Crystal & Space group & System & Method & Result \\
\hline
Na3AgAu2F6 & C2/m & - & PET-MAD-S 1.6 (machine-learned potential) & Debye temperature from elastic constants 156.7 K \\
Pd8TeS & P-4 & -2.4% biaxial strain in (001), no Poisson relaxation & CHGNet 0.3.0 (machine-learned potential) & strain energy per atom 20.52 meV/atom; ⟨σ∥⟩ (tension positive) -8.799 GPa \\